Computed values

Rb2Al2As2O in C2/m was studied in MACE-MPA-0 (machine-learned potential), where its bulk modulus B0 equals 31 GPa. Within PBEsol, tetragonal GeIrV in P4̄2m is found to have a bulk modulus B0 of 195 GPa. Within PET-OMat-S (machine-learned potential), A15 AuNb₃ is found to have a bulk modulus B0 of 169 GPa. Within PBEsol, hexagonal CaLuMg₆ in P6̄m2 is found to have a bulk modulus B0 of 37 GPa. Within GFN1-xTB (tight binding), In6PAs5 in C222 is found to have a bulk modulus B0 of 55 GPa. cubic Co₅Zr in F4̄3m was studied in EAM (force field), where its bulk modulus B0 equals 181 GPa. Within rev-vdW-DF2, orthorhombic indium oxybromide (InOBr) in Pmmn (lattice fixed to that of TlOBr) is found to have a bulk modulus B0 of 21 GPa. Within MACE-MPA-0 (machine-learned potential), rhombohedral AgAl₄Ni₂ in R3̄m is found to have a bulk modulus B0 of 81 GPa. monoclinic ordered ZrMoSi₀.₂₅Ge₀.₇₅ in Pm was studied in PBEsol, where its bulk modulus B0 equals 185 GPa. trigonal F₆PtZn in P3̄1c was studied in SevenNet-0 (machine-learned potential), where its bulk modulus B0 equals 40 GPa. CrAs2 in P63/mmc was studied in r2SCAN, where its bulk modulus B0 equals 107 GPa. monoclinic Br₂GeSeSr₄ in P2/m was studied in PET-OMAD-S (machine-learned potential), where its bulk modulus B0 equals 23 GPa. rhombohedral Ag₂AlHgSc₄ in R3̄m was studied in HSE06, where its bulk modulus B0 equals 85 GPa. Within MACE-MPA-0 (machine-learned potential), monoclinic NiTi₂W₃ in C2 (remark: doubtful: the cell is unstable against strain in DFT) is found to have a bulk modulus B0 of 226 GPa. Within PET-OMat-S (machine-learned potential), tetragonal C₂Fe₂La in I4/mmm is found to have a bulk modulus B0 of 143 GPa. Within PET-MAD-S 1.6 (machine-learned potential), rhombohedral GeLi₃Mg₄ in R3̄m is found to have a bulk modulus B0 of 33 GPa. tetragonal AuSc₂ in I4/mmm was studied in PET-OMat-S (machine-learned potential), where its bulk modulus B0 equals 70 GPa. tetragonal Co₄In₃Zn in P4/mmm was studied in PET-OMat-S (machine-learned potential), where its bulk modulus B0 equals 131 GPa. Within PBEsol, monoclinic HNaTe in P2₁/m is found to have a bulk modulus B0 of 16 GPa. Within PET-OMat-S (machine-learned potential), tetragonal AgAl₃Ba₂In₄ in P4̄m2 is found to have a bulk modulus B0 of 41 GPa. Within PET-OMat-S (machine-learned potential), orthorhombic Mo₄TaTi in Cmmm is found to have a bulk modulus B0 of 215 GPa. Within SevenNet-0 (machine-learned potential), orthorhombic ordered Rb₀.₂₅K₀.₇₅I in Cmmm is found to have a bulk modulus B0 of 11 GPa. hexagonal Fe₂GaLa in P6₃/mmc was studied in HSE06, where its bulk modulus B0 equals 68 GPa. Within PET-OMat-S (machine-learned potential), trigonal CrNaTe₂ in P3̄m1 is found to have a bulk modulus B0 of 37 GPa.